Computed values

HSE06-D3(BJ)//r2SCAN+rVV10 gives the reaction O-H* + HfCp(OMe)3 → O-Hf(OMe)3* + CpH (HfCp(OMe)3 = (cyclopentadienyl)trimethoxohafnium) on amorphous TiO2 with 4.1 OH per 100 Å² of surface (1.46 nm² surface unit cell) (remark: r2SCAN+rVV10 missed its lab check on barriers; a higher saddle may lie on the way; one patch of a glass that a learned potential made) a reaction barrier from the adsorbed state of 1.05 eV and an apparent activation energy relative to the separated reactants of -1.19 eV.
harmonic transition-state theory on RPBE//rev-vdW-DF2 gives CH3OH* dissociation to CH3O* + H* on the CoAl(110) surface exposing both Al and Co a log10(k1/s⁻¹), forward step, T = 200 °C of 7.7, a log10(k1/s⁻¹), forward step, T = 300 °C of 8.6, a log10(k1/s⁻¹), forward step, T = 400 °C of 9.2, a lg(k_rev/s⁻¹) at 300 °C, site-normalised, unit coverages of 1.1 and a log10 of the reaction probability per incident gas molecule at 300 °C of -6.6.
r2SCAN+rVV10 predicts that the reaction Cl* + H* → HCl(g) (recombinative desorption) at neighbouring atoms of two dimers in one row (Si-Cl and Si-H) on Si0.5Ge0.5(001)-2×1 with co-adsorbed H on surrounding sites (surface cell area 2.46 nm²) (remark: one random arrangement of the alloy) has a zero-point correction to the activation barrier of -0.08 eV and a change in the reaction energy on including ZPE, with the products fully separated of -0.08 eV.
HSE06 ΔSCF on r2SCAN+rVV10 geometries gives a C atom (in C7H11NZr; bonded to 3 H and N; one of 2 alike) of the adsorbed product of the step O-Zr(C5H5)(NMe2)2* + H → O-Zr(C5H5)(NMe2)* + HNMe2 (earlier: ZrCp(NMe2)3 binds at O-H and loses NMe2 as HNMe2) on (101) surface of α-cristobalite SiO2 with a single-silanol density of 4.9 nm⁻² (θ = 0.61 nm⁻²) (remark: not checked against measurements; the product may have lower forms) a ΔBE(C 1s) relative to C bound to 3 H and N in CpZr(NMe2)3 vapor of -0.44 eV.
RPBE + transition-state theory with r2SCAN vibrations predicts that Re2Al (I4/mmm) (stoichiometric crystal) (remark: the same calculation in r2SCAN missed its lab check on diffusion in compounds; the path's top is no true saddle, so the barrier is a little low; a lower path may exist) has an activation energy for net-transport (non-tracer) diffusion of Re along the c axis at 300 °C of 5.93 eV, a log₁₀ of the c-axis Re diffusivity for net mass transport (not the tracer diffusivity) in cm²/s at 100 °C of -79.1, a log₁₀ of the c-axis Re diffusivity for net mass transport (not the tracer diffusivity) in cm²/s at 300 °C of -51.1 and a log₁₀ of the c-axis Re diffusivity for net mass transport (not the tracer diffusivity) in cm²/s at 400 °C of -43.4.
r2SCAN-D4/SMD//B3LYP-D4 with no outer waters predicts that [TaF2(OH)4]⁻ + HF = [TaOF3(OH)(H2O)]⁻ + H2O (aqueous) (remark: not checked against measurements, and ωB97M-V/SMD's mean absolute error on binding constants is 8.1 log units) has a log10(Keq) at T = 25 °C of 10.3.
PBEsol gives B interstitial migration in gallium arsenide (GaAs) (path: the lowest for long-range travel, charge +1) a migration energy barrier of 0.76 eV.
PBEsol gives the Cr–vacancy pair moving on the Ni sublattice in orthorhombic nickel monosilicide (Pnma, no. 62) (path: the lowest for long-range travel along one line) (remark: a rival form or path lies close; not checked against measurements) a ΔP_min, lowest principal value of the transition-state elastic dipole tensor less the orientational average of the ground-state one (P > 0 for expansion) of -5.2 eV, a ΔP2 (ΔP1 ≤ ΔP2 ≤ ΔP3), principal values of the saddle-point elastic dipole minus the orientation-averaged ground-state dipole, positive = expansive of 1.0 eV and a largest principal value of the saddle-point elastic dipole tensor relative to the orientationally averaged ground-state dipole tensor (positive for lattice expansion) of 16.8 eV.
PBEsol predicts that HfO2:Y,Nb (6.25 and 6.25 cat%, respectively) in the monoclinic P21/c phase (relaxed lattice parameters and positions (zero stress), one Hf28Y2Nb2O64 SQS, no configurational averaging) (remark: not checked against measurements) has a relative energy (polar Pca2_1 phase = 0) of -52.9 meV per formula unit.
PBEsol on r2SCAN+rVV10 geometries gives a short-circuited W(110)/Hf0.5Zr0.5O2(001)/W(110) capacitor with a polar Pca2_1 film (8 cation planes thick, ordered alloy, bcc W strained to fit the film, abrupt single-domain model, polarization counted from cubic fluorite, with 1/2 O removed and 1/2 N added for each outermost cation at its top interface, polarized toward the top interface) (remark: not checked against measurements; includes any change in the interface's reconstruction) an energy change from the stoichiometric interface (relative to O2 and N2 at 0 K, uncorrected) of 1.90 eV per O replaced.
rev-vdW-DF2 gives Ta(HBr)(NH)Br_ad on N-term. ε-TaN(10-11) a net charge of the adsorbed species by Bader analysis of -0.53 e, a ΔΦ (after minus before adsorption) at one adsorbate per 1.12 nm² of -0.53 eV and a highest unscaled harmonic adsorbate frequency ω_max of 3316 cm^-1.
DD-PBE0 gives hydrogen interstitial (H_i) in a-In-Ga-Zn-O with In:Ga:Zn = 3:1:2 (remark: a learned potential made the glass; not checked against measurements) a standard deviation across samples of the (+1/-1) charge transition level, using the most stable site for each charge state (hydride only for charge -1) of 0.08 eV.
r²SCAN predicts that a Zn atom (neighbours O at 1.90, 1.91, 2.04 and 2.06 Å; nearest metal Zn at 2.65 Å; 3.97 Å from the defect) at an O vacancy holding one H (charge 0; as H on metal; the missing O was bonded to 2 Ga and 2 Zn; nearest metals Ga at 1.8 Å, Zn at 2.6 Å, Zn at 2.8 Å, Zn at 3.3 Å and Ga at 3.4 Å) in amorphous GaZnO_x (Ga/Zn = 1/2) (remark: not checked against measurements; a learned potential made the glass; the isotropic part lacks core polarization; this form is never the stable one in HSE06) has a ⁶⁷Zn isotropic hyperfine parameter A_iso of 6.6 MHz, a ⁶⁷Zn hyperfine coupling Axx (smallest-magnitude principal value) of 5.8 MHz, a ⁶⁷Zn hyperfine principal value (intermediate in magnitude) of 6.1 MHz and a ⁶⁷Zn HFC tensor principal value of greatest magnitude of 7.9 MHz.
HSE06 on r2SCAN+rVV10 geometries gives TiO2:Sc (rutile, 2 Sc_Ti + 1 V_O in 8 f.u.) (film orientation: (110), biaxial strain: -2%, configuration: lowest-energy found, space group: Imm2) (remark: not checked against measurements; for one orientation of the dopants) a theoretical VBM–CBM gap of 4.1 eV.
optB88-vdW//rev-vdW-DF2 gives the reaction Al(C2H5)2(Cp)* → Al(C2H5)2* + (Cp)* on Al/Sc-terminated Al3Sc(111) (remark: the same calculation in rev-vdW-DF2 missed its lab check) an activation energy from the adsorbed reactant of 0.06 eV and an energy of the activated complex relative to the reactant in the gas phase of -1.48 eV.
ωB97X-D3(BJ) gives gaseous AlFI⁻ (singlet, anion of: fluoroiodoaluminium) a harm. freq. (mode 1/3, ascending) of 133 cm^-1, a harm. freq. (mode 2/3, ascending) of 240 cm^-1 and a harm. freq. (mode 3/3, ascending) of 682 cm^-1.
HSE06 on r2SCAN geometries predicts that an O atom (bonded to 1 In and 2 Ga; 2.47 Å from the defect) at an O vacancy holding one H (charge -1; as H on metal; the missing O was bonded to 1 In and 2 Ga; nearest metals Zn at 1.7 Å, In at 1.8 Å, In at 2.3 Å, In at 2.4 Å and Ga at 3.5 Å) in amorphous phase of In-Ga-Zn-O with 4:1:1 cation stoichiometry (remark: such values missed their lab check; a learned potential made the glass; metals trap two of the electrons, and in HSE06 such forms are almost never as stable as charge +1) has a C_Q (e²qQ/h) of ¹⁷O of 4.62 MHz.
r2SCAN+rVV10 predicts that Cu substitutional at the Mo site of freestanding single-layer 2H-MoS2 (remark: such values missed their lab check) has a (+/0) donor level above the valence band of 0.17 eV, a (+/0) donor level below the conduction band of 1.60 eV, a vacuum-referenced (+1/0) charge transition level of -5.99 eV, a (0/-) acceptor level above the valence band of 1.10 eV, a (0/-) acceptor level below the conduction band of 0.67 eV and a vacuum-referenced (0/-1) charge transition level of -5.06 eV.
a collision-limit estimate on CCSD(T)//PBE0-D3(BJ) predicts that the gas-phase reaction [BH2(NEt2)]2 → 2 BH2(NEt2) (remark: not checked against measurements; at the collision or kT/h limit) has a log10 of the upper-bound first-order rate constant (s⁻¹) in the high-pressure limit at 300 °C of 13.1.
LAK ΔSCF on r2SCAN geometries predicts that amorphous Ga2O3 (melt-quench model no. 1, without defects) (remark: such values missed their lab check; a learned potential made the glass) has an offset of the mean oxygen 1s minus gallium 2p binding-energy difference from the crystalline beta-Ga2O3 value of -0.06 eV.
r2SCAN-D4//ωB97X-D3(BJ) predicts that the gas-phase dissociative electron attachment e⁻ + AlH(SiMe3) → Al(SiMe3)⁻ + H (remark: not checked against measurements) has a thermochemical threshold at 0 K of 1.77 eV.
a mean-field microkinetic model on RPBE//rev-vdW-DF2 (worse than guessing on published processes) gives thermal ALD of Ru on Ru(0001) from Ru3(CO)12, then (CH3)3CNH2 (doses: 10 Pa for 2 s then 100 Pa for 10 s, with 5 s purges) (remark: this model missed its lab check; the model has no sink for the precursor's carbon, so any that stays limits growth; unlimited, CVD-like growth from an endless supply of gas, with solid C favoured) a net Ru atom uptake per ALD cycle at 100 °C of 1200 atoms/nm², a net Ru atom uptake per ALD cycle at 200 °C of 140000 atoms/nm², a net Ru atom uptake per ALD cycle at 300 °C of 150000 atoms/nm² and a net Ru atom uptake per ALD cycle at 400 °C of 140000 atoms/nm².
ωB97M-V//ωB97X-D3(BJ) gives gas-phase negative ion formation via e⁻ + TeH(SH) → Te(SH) + H⁻ (remark: not checked against measurements) a thermochemical threshold at 0 K of 1.79 eV.
CCSD(T)//ωB97X-D3(BJ) predicts that gas-phase negative ion formation via e⁻ + C2F5I → C2F5⁻ + I (parent molecule: pentafluoroiodoethane) (remark: not checked against measurements) has a thermochemical threshold at 0 K of 0.30 eV.
scalar-relativistic MP2 predicts that the calcium–manganese neutral-atom pair in isolation (different orbitals for different spins, lowest state found) (remark: less sure, as one determinant describes the pair poorly; unlike r2SCAN's) has a net number of unpaired electrons at 2 Å of 5, a net number of unpaired electrons at 2.2 Å of 5, a net number of unpaired electrons at 2.4 Å of 7 and a net number of unpaired electrons at 2.6 Å of 7.
r2SCAN+rVV10 gives a vacancy of S in unsupported monolayer SnS in the puckered phase (remark: an unsure charge correction; such values missed their lab check) a (2+/+) double donor level above the valence band of 0.42 eV, a (2+/+) double donor level below the conduction band of 1.45 eV, a vacuum-referenced (+2/+1) charge transition level of -4.54 eV, a (-/2-) double acceptor level above the valence band of 1.76 eV, a (-/2-) double acceptor level below the conduction band of 0.11 eV and a vacuum-referenced (-1/-2) charge transition level of -3.19 eV.
harmonic transition-state theory on r2SCAN+rVV10//rev-vdW-DF2 predicts that the reaction CHCHCHCHCO* + O* → CCHCHCHCO* + OH* on Co(0001) (remark: the same calculation in rev-vdW-DF2 missed its lab check on barriers; its magnetic state may differ from rev-vdW-DF2's) has a lg(k_rev/s⁻¹) at 300 °C, site-normalised, unit coverages of 5.2.
r²SCAN gives low-density a-InGaZnO4 (4.75 g/cm³) with interstitial H (avg. over O sites with 1 O–In, 2 O–Ga and 1 O–Zn bonds) (remark: a learned potential made the glass; not checked against measurements) a relative site energy versus the average O site (q = +1) of 0.42 eV.
r2SCAN with HSE06 band edges predicts that Fe replacing Ti in cubic perovskite strontium titanate (Δμi = 0 for all elements, relative to the elemental phases) (remark: not checked against measurements) has an E_form (EF at midgap) of 6.09 eV and a ground-state defect charge for EF − EV = Eg/2 of -1 e.
r2SCAN+rVV10 gives HI adsorbed on amorphous HfO2 with 6.7 OH per nm² (coverage 0.84 per nm², intact) (remark: not checked against measurements; one small patch, and a learned potential made the glass; at best metastable, as a reacted form is lower in r2SCAN+rVV10) an Ead (negative values indicate attraction to the surface) of -0.54 eV.
r2SCAN+rVV10 gives P21/c-phase ZrO2 with 3.12% of cation sites La, 3.12% of cation sites Al and 1.56% of O sites vacant to compensate charge (relaxed lattice parameters and positions (zero stress), one Zr30LaAlO63 SQS, no configurational averaging) (remark: not checked against measurements) a short lattice constant of the pseudocubic cell of 5.137 Å, a bpc (apc ≤ bpc ≤ cpc) of 5.209 Å and a longest pseudocubic lattice constant of 5.317 Å.
PBEsol predicts that B1 MgO with 1 substitutional Be on the Mg sublattice per 16-formula-unit supercell ((001)-oriented film under +1% biaxial strain, space group Cm) (remark: not checked against measurements) has a strain energy referenced to the fully relaxed, stress-free cell of 3.2 meV per formula unit and an average biaxial stress (+ tensile, − compressive) of 2.7 GPa.